Computed values

Q: What does HSE06 hybrid DFT give for CeErK2Se4 in P2/m (remark: 4f levels left out)?
A: The calculated Eg (direct) is 2.81 eV.

Task: estimate the r2SCAN meta-GGA result for N3PaZr in C2/m.
Answer: calculated Eg (direct) 1.81 eV and calculated band gap with SOC 1.47 eV

Q: What does HSE06 hybrid DFT give for Ca2O6SrTe in R-3?
A: The calculated Eg (direct) is 5.64 eV, the calculated band gap with SOC is 5.22 eV and the calculated SOC-corrected minimum direct gap is 5.64 eV.

Task: estimate the HSE06 hybrid DFT result for FeNaO8S2 in C2/m.
Answer: calculated Eg (direct) 3.50 eV

Q: What does HSE06 hybrid DFT give for In2IrO6 in Pnnm?
A: The calculated Eg (direct) is 1.74 eV.

Task: estimate the HSE06 hybrid DFT result for CdH3I3S in Pm.
Answer: calculated Eg (direct) 3.14 eV, calculated band gap with SOC 2.80 eV and calculated SOC-corrected minimum direct gap 2.80 eV

Q: What does HSE06 hybrid DFT give for As2SnTe4 in R-3m?
A: The calculated Eg (direct) is 0.50 eV, the calculated band gap with SOC is 0.21 eV and the calculated SOC-corrected minimum direct gap is 0.43 eV.

Task: estimate the HSE06 hybrid DFT result for CuNdO8W2 in P-1 (remark: 4f levels left out).
Answer: calculated Eg (direct) 2.72 eV, calculated band gap with SOC 2.48 eV and calculated SOC-corrected minimum direct gap 2.67 eV